{"compound": "tetragonal Zr-Al compound ZrAl3", "space_group": "I4/mmm", "system": "D0_23, relaxed (001)[110] shear", "method": "PBEsol", "remark": "not checked against measurements", "shear strain (engineering) at peak stress [%]": 19}
{"compound": "tetragonal Ta-Al compound TaAl3", "space_group": "I4/mmm", "system": "D0₂₂, (110)[1-11] shear, other stress components relaxed", "method": "r2SCAN", "remark": "not checked against measurements; in r2SCAN an instability sets in before the peak", "shear strain (engineering) at peak stress [%]": 21}
{"compound": "tetragonal Nb-Al compound NbAl3", "space_group": "I4/mmm", "system": "D0₂₂, (001)[010] shear, other stress components relaxed", "method": "PBEsol", "remark": "not checked against measurements; in r2SCAN an instability sets in before the peak", "shear strain (engineering) at peak stress [%]": 31.5}
{"compound": "RuO2", "space_group": "P42/mnm", "system": "rutile-type structure, in shear on (001) along [010], other stresses relaxed", "method": "r2SCAN", "remark": "not checked against measurements", "shear strain (engineering) at peak stress [%]": 33.7}
{"compound": "hexagonal BN", "space_group": "P6_3mc", "system": "wurtzite-type, sheared along [1-100] on (0001) with the remaining stresses relaxed to zero", "method": "RPBE", "remark": "not checked against measurements; in r2SCAN an instability sets in before the peak", "shear strain (engineering) at peak stress [%]": 28}
{"compound": "orthorhombic Cu-Sn compound Cu3Sn", "space_group": "Pmmn", "system": "D0a, b < c < a, (010)[001] shear, other stress components relaxed", "method": "RPBE", "remark": "not checked against measurements", "shear strain (engineering) at peak stress [%]": 12.1}
{"compound": "rhombohedral platinum cobalt oxide PtCoO2", "space_group": "R-3m", "system": "delafossite structure, in shear on (0001) along [01-10], other stresses relaxed", "method": "PBEsol", "remark": "not checked against measurements", "shear strain (engineering) at peak stress [%]": 35}